First-principles data

When PdAu (R3̄m) (ε_biax = -0.5% in the (0001) plane) is calculated with EAM (force field), the energy relative to the unstrained cell is 0.563 meV/atom and the mean in-plane stress, positive in tension is -1.154 GPa. When Cs₅RbBr₆ (P2/m) (-2.4% uniaxial deformation along [100], cell otherwise fixed) is calculated with PET-OMAD-S+D3(BJ) (machine-learned potential), the energy relative to the unstrained cell is 2.341 meV/atom and the uniaxial stress, positive in tension is -0.932 GPa. We ran PET-MAD-S 1.6 (machine-learned potential) on Mg2CdZnS4 (I-42m) (-1.2% biaxial strain in the (001) plane) and found that its energy relative to the unstrained cell is 1.231 meV/atom and its mean in-plane stress, positive in tension is -0.741 GPa. When rutile TiO2 (P42/mnm) (+1.5% biaxial strain in the (100) plane, other dimensions held) is calculated with DFT (LDA), the energy relative to the unstrained cell is 8.165 meV/atom and the mean in-plane stress, positive in tension is 8.456 GPa. We ran DFT-PBEsol on MgCdZn₄O₆ (Cm) (+5.4% [001]/[010] shear strain) and found that its energy relative to the unstrained cell is 3.815 meV/atom and its shear stress is 1.821 GPa. We ran MACE-MPA-0 (machine-learned potential) on diiron trioxide (R3̄c) (ε_biax = +0.5% in the (101̄0) plane) and found that its energy relative to the unstrained cell is 0.436 meV/atom and its mean in-plane stress, positive in tension is 1.282 GPa. When Mg5ZnO6 (P2/m) (+2.25% shear strain between [001] and [100]) is calculated with rigid-ion Morse (force field), the energy relative to the unstrained cell is 1.473 meV/atom and the shear stress is 2.209 GPa. We ran GFN1-xTB (tight binding) on Bi6Te5Se (P3m1) (+2% uniaxial strain along [1-100], other dimensions held) and found that its energy relative to the unstrained cell is 2.937 meV/atom and its uniaxial stress, positive in tension is 1.423 GPa.